Calculated properties

## Sr2CaPbSe4 in P2/m, #10
GGA-PBEsol results
hole mass (harmonic mean over directions): 0.608 m_e
shear modulus (Hill average): 29.03 GPa
Young's modulus (Hill average): 72.71 GPa
Poisson's ratio (Hill average): 0.252
longitudinal speed of sound in a polycrystal: 4.037 km/s
transverse speed of sound in a polycrystal: 2.324 km/s

## ZrHf2S6 in P-31m
r²SCAN results
hole mass (harmonic mean over directions): 0.782 m_e